DFT results

Within r2SCAN+rVV10, a surface O atom (bonded to 2 Zr, and to Hf of the adsorbate; 0.7 Å below the adsorbate-free surface's top heavy atom) beside the adsorbed product of the step O-H* + HfCl4 → O-HfCl3* + HCl on hydroxylated monoclinic ZrO2(001), with 7.5 bridging OH per nm² (coverage 0.93 per nm²) (remark: the product may have lower forms) is found to have a minimum O–Zr bond length of 2.10 Å, a maximum bond distance r$_{max}$(O–Zr) of 2.18 Å and a bond length between surface O and adsorbate Hf of 2.09 Å.